DFT results

1. Au2Al2S3Te (C2): N12-SX calculated VBM–CBM gap 2.37 eV
2. ordered CdSe0.8Te0.2 (R3m), -0.5% biaxial strain in the (11-20) plane: DFT-r2SCAN volume 30.0 A^3/atom